DFT results

crystal	system	functional	remark	result
amorphous InGaZnO4	In atom (bonded to 6 O; 2.79 Å from the defect) at interstitial H (charge -1; as a hydroxyl; nearest metals Ga at 2.5 Å, Ga at 2.7 Å, In at 2.8 Å, Ga at 3.2 Å and Zn at 3.2 Å)	LAK on r²SCAN geometries	such values missed their lab check, which had only other elements; a learned potential made the glass; it may ionize in a larger cell; metals trap two of the electrons, and in HSE06 such forms are almost never as stable as charge +1; includes a lasting rearrangement of the glass	¹¹⁵In quadrupolar coupling constant C_Q -187 MHz
amorphous SiO2 with 4.1 OH/nm²	reaction O-H* + O-BCl2* → (O)2BCl* + HCl (later ligand exchange; following O-H* + BCl3 → O-BCl2* + HCl; the grafted B is bonded to one O and one OH of the surface), slab model with a 1.45 nm² lateral cell	ωB97M-V//r²SCAN+rVV10	not checked against measurements; one patch of a glass that a learned potential made	reaction energy with products at infinite separation -0.08 eV; energy of reaction to the adsorbed products (desorption not included) -0.30 eV; desorption energy of the gas-phase product 0.22 eV